DFT results

compound, symmetry, system, method, remark, result
Zr3Co2Zn, No. 123, -, AM05, -, N(E) within ~0.4 eV of E_F 0.950 states/eV per atom
Ag2PbMnCl6, R-3, -, DFT-HSE06, -, largest on-site spin moment 4.633 μB
L12 TiIr3, No. 221, "Au incorporated on the Ir sublattice (Au_Ir), 1 out of 24", optB86b-vdW, -, N(E) within ~0.4 eV of E_F 0.700 states/eV per atom
In3PAs2, No. 156, "neutral missing In atom (v_In) (site 3 of 6), 48 atoms per supercell, pure elements as reference", DFT-r2SCAN, doubtful, defect formation energy 3.75 eV
Al2BAs3, No. 119, "(100) facet, 3.8 Å thin film", DFT-PBEsol, -, VBM depth below vacuum 5.03 eV
Mn2ZnC, -, "film with its surfaces parallel to the (11-20) planes, ~8 Å thick, indexed on the ordered crystal's axes, outermost Mn replaced by Cr", DFT-r2SCAN, -, N(E) within ~0.2 eV of E_F 0.453 states/eV per atom; spin polarization near the Fermi level -0.36 %; largest on-site spin moment 2.531 μB
IrCuAl2, No. 67, "Cd incorporated on the Al sublattice (Cd_Al) (12-fold site), 1 out of 24", DFT (LDA), -, N(E) within ~0.4 eV of E_F 0.064 states/eV per atom
Zr2TiNb3N6, No. 156, "C incorporated on the N sublattice (C_N) (site 3 of 6), 1 out of 24", DFT-r2SCAN, -, N(E) within ~0.4 eV of E_F 0.354 states/eV per atom
CsRbHOCl, Cm, "(010) surface, 6.5 Å film", DFT-PBEsol, -, theoretical electronic band gap 2.64 eV
SrZnGa, No. 44, "(100) facet, 9.2 Å thin film", DFT-PBEsol, -, electron work function 3.39 eV
Pt7Al, No. 225, -, DFT-r2SCAN, -, a-axis length 7.838 angstrom
HfZrCoNi, No. 38, -, PBEsol+DMFT, -, largest long-lived d-shell local moment in the paramagnetic state 0.125 μB; instantaneous d-shell moment (maximum over sites) 1.428 μB; mass enhancement m*/m 1.123